Calculated properties

According to r²SCAN+SOC + Boltzmann transport with a constant mean free path, LuMo6S8 (R-3) (geometry optimized at the r²SCAN level) (remark: the same calculation in r2SCAN missed its lab check; so anisotropic that a polycrystal's value can lie far from the mean) has a Hall carrier density at 295 K from the absolute value of the average Hall coefficient of 0.388 ×10²² cm⁻³ and a Hall mobility μ_H at 295 K per nanometer of mean free path of 3.36 cm²/(V s).